DFT results

When AlCl3 adsorbed on amorphous Al2O3 with 7.2 OH per nm² (coverage 0.90 per nm², intact) is calculated with RPA@PBEsol//r²SCAN+rVV10 (remark: not checked against measurements; one small patch, and a learned potential made the glass; counts from the monomer, though the vapour can be largely dimers; the surface is metastable, as it has a lower form; a bond of the surface opens), the adsorption energy E_ads (negative = exothermic) is -2.51 eV.
We ran optB88-vdW//rev-vdW-DF2 on HCOOH adsorbed on Ru(0001) precovered with 1.3 PhEt per nm² (1.59 nm² cell, PhEt: ethylbenzene) (remark: the same calculation in rev-vdW-DF2 missed its lab check on clean surfaces) and found that its E_ads (negative if bound) is -0.78 eV.